Calculated properties

Q: What does BLYP give for AgCu3Au3 (I4mm, no. 107) (remark: doubtful: it includes the strain energy of another functional's geometry)?
A: The ΔH_f is 0.07 eV/atom.

Task: estimate the BEEF-vdW result for Mn4HgGaC2 (P-6m2, no. 187).
Answer: ΔH_f -0.04 eV/atom

Q: What does PET-OMAD-S (machine-learned potential) give for Au2ZnGa3 (P42/mcm, no. 132)?
A: The volume is 18.4 Å³/atom.

Task: estimate the GGA-PBEsol result for ScVSb (I4/mmm, no. 139).
Answer: K_0 112 GPa

Q: What does r2SCAN meta-GGA give for AmBi (R-3m, no. 166)?
A: The theoretical VBM–CBM gap is 0.00 eV.

Task: estimate the MVS result for Hf2NbMo3 (R-3m, no. 166) ((0001) biaxial strain, ε_∥ = +2%, ε_⊥ = 0).
Answer: density of states within about 0.2 eV of the Fermi energy 0.548 states/eV per atom

Q: What does HSE12 give for Li4CuBr5 (R3m, no. 160)?
A: The theoretical VBM–CBM gap is 3.85 eV.

Q: What does DD-r2SCANH give for Br3F (Cmc21, no. 36)?
A: The theoretical direct gap E_g,dir is 4.130 eV.

Task: estimate the GGA-PBEsol result for Ba2LuScAu2Te6 (C2/m, no. 12).
Answer: a 14.65 Å, lattice parameter b 4.354 Å, lattice parameter c 11.11 Å, mass per unit volume 7.751 g/cm3, mean NN distance 2.897 Å and cell angle beta (conventional cell) 90.80 deg

Task: estimate the GGA-PBEsol result for Ni2ZrTi (C2/m, no. 12) (at p = 7.5 GPa).
Answer: volume 14.1 Å³/atom

Task: estimate the GGA-PBEsol result for EuNiSn3 (I4mm, no. 107).
Answer: total magnetic moment per atom 1.37 μ_B/atom

Task: estimate the mTASK result for SrRuTeO6 (P312, no. 149).
Answer: total magnetic moment per atom 0.22 μ_B/atom